1. ordered Sc0.75Al0.25N (No. 166), neutral V_{Al} defect, 32-atom supercell, referenced to the pure elements: PBEsol E_form 8.16 eV
2. hexagonal gallium monophosphide, neutral V_{P} defect, 36-atom supercell at -1.5% equibiaxial strain parallel to (0001), P-rich growth conditions: PBE E_form 3.17 eV